crystal & space group & method & dip position in the reflection spectrum [nm] & R at the reflectance dip [%] \\
\hline
RhPtCuGa & F-43m & DFT (r2SCAN) & 670 & 53 \\
Mg2RuAl & P4mm, tetragonal & DFT (r2SCAN) & 410 & 44 \\